Calculated properties

With r²SCAN molecular dynamics, we obtain for the recoil ejection of SiH from the surface of Si(111) surface with every top-layer atom capped by a single H (whole-group kick to SiH, θ = 50° from the outward normal, φ random over open azimuths, E_recoil = 10.3 eV, 3 Si-Si bonds to the surface, Si 1.50 Å below the top atom, A = 1.15 nm², T = 0 K, one run) a gain in potential energy (at 9.97 fs) of 2.05 eV, a gain in potential energy (at 21.55 fs) of 4.52 eV, a gain in potential energy (at 34.84 fs) of 5.49 eV, a gain in potential energy (at 53.13 fs) of 6.00 eV, a gain in potential energy (at 72.89 fs) of 6.57 eV and a gain in potential energy (at 92.88 fs) of 6.93 eV.